First-principles data

At the DFT (PBEsol) level, trigonal ordered Cd0.5Hg0.5S (P3m1) shows a lowest optical phonon at the zone centre (negative if imaginary) of 32.57 cm⁻¹.
At the DFT (PBEsol) level, monoclinic scandium orthoaluminate (ScAlO3) (C2/m) shows a lowest optical phonon at the zone centre (negative if imaginary) of 109.3 cm⁻¹, a mean electronic relative permittivity of 3.811 and a long-wavelength refractive index (mean over directions) of 1.952.
At the DFT (PBE) level, InAlO3 (P63/mmc) (at 3 GPa) shows a lowest optical phonon at the zone centre (negative if imaginary) of 91.30 cm⁻¹, a mean electronic relative permittivity of 3.926, a long-wavelength refractive index (mean over directions) of 1.982 and a birefringence (extraordinary less ordinary index) of -0.051.
According to PBE+D3(BJ), GeSSe (P3m1) (-0.8% biaxial strain in the (0001) plane) has a lowest optical phonon at the zone centre (negative if imaginary) of 125.9 cm⁻¹.
At the DFT (r2SCAN) level, hcp elemental lithium (P63/mmc) (+3.6% biaxial strain in the (11-20) plane) shows a lowest optical phonon at the zone centre (negative if imaginary) of 91.87 cm⁻¹.
At the MACE-MPA-0 (machine-learned potential) level, tetragonal ordered Ta0.5Nb0.5O2 (P-421m) shows a lowest optical phonon at the zone centre (negative if imaginary) of 96.63 cm⁻¹.
At the CHGNet 0.3.0 (machine-learned potential) level, VMoN2 (P-3m1) (-1.5% biaxial strain in the (0001) plane) shows a lowest optical phonon at the zone centre (negative if imaginary) of 95.91 cm⁻¹.
According to DFT (PBE), HfZrN2 (P-6m2) has a lowest optical phonon at the zone centre (negative if imaginary) of 158.2 cm⁻¹.